* wurtzite AlN (space group P63mc), O on N's site, charge 0, spin 1/2, about Cs symmetry, nucleus: N with 4 Al at 1.87 to 1.89 Å, 1.89 Å from the atom with the most spin, mean of 4 alike: HSE06 (remark: this charge is never the stable one) isotropic ¹⁴N hfcc 32.0 MHz, axial part b of the ¹⁴N hyperfine interaction (A∥ = a$_{iso}$ + 2b) 1.79 MHz, ¹⁴N nuclear quadrupole coupling constant -0.19 MHz, EFG asymmetry parameter η 0.87, net unpaired spin inside the atomic Voronoi polyhedron 0.053 electrons, spin-up minus spin-down s occupation in the atom's PAW sphere 0.010 electrons
* β-Si3N4 (space group P63/m), P on Si's site next to a vacancy of N, charge +1, spin 1/2, on the N site with 3 Si at a mean 1.74 Å, about C1 symmetry, nucleus: N with 1 P at 1.68 Å and 2 Si at 1.76 to 1.77 Å, 1.68 Å from the atom with the most spin: DD-PBE0 on HSE06 geometries (remark: this charge is never the stable one) isotropic ¹⁴N hfcc 11.4 MHz, axial part b of the ¹⁴N hyperfine interaction (A∥ = a$_{iso}$ + 2b) 4.09 MHz, ¹⁴N nuclear quadrupole coupling constant -2.88 MHz, net unpaired spin inside the atomic Voronoi polyhedron 0.071 electrons
* GaN (gallium nitride), native nitrogen interstitial, charge +1, spin 1, about Cs symmetry, nucleus: N with 4 Ga at 1.90 to 1.96 Å, 2.85 Å from the atom with the most spin, mean of 2 alike: r2SCAN on HSE06 geometries (remark: in a test radical the isotropic part was over 25% off the all-electron value) isotropic ¹⁴N hfcc 3.89 MHz, axial part b of the ¹⁴N hyperfine interaction (A∥ = a$_{iso}$ + 2b) 0.93 MHz
* Si$_2$N$_2$O (disilicon dinitride oxide) (space group Cmc2$_1$, No. 36), vacant oxygen site, charge +1, spin 1/2, about Cs symmetry, nucleus: N with 3 Si at 1.70 to 1.75 Å, 1.7 Å from the atom with the most spin, mean of 2 alike: PBEsol on HSE06 geometries (remark: this charge is never the stable one) isotropic ¹⁴N hfcc 16.1 MHz, axial part b of the ¹⁴N hyperfine interaction (A∥ = a$_{iso}$ + 2b) 2.59 MHz, ¹⁴N nuclear quadrupole coupling constant -2.12 MHz, net unpaired spin inside the atomic Voronoi polyhedron 0.053 electrons
* BN (space group F-43m), vacancy of N, charge 0, spin 1/2, about D2d symmetry, nucleus: N with 4 B at 1.56 Å, 2.9 Å from the atom with the most spin, mean of 2 alike: PBEsol on HSE06 geometries isotropic ¹⁴N hfcc 0.59 MHz, axial part b of the ¹⁴N hyperfine interaction (A∥ = a$_{iso}$ + 2b) 0.15 MHz, ¹⁴N nuclear quadrupole coupling constant -0.10 MHz, net unpaired spin inside the atomic Voronoi polyhedron 0.001 electrons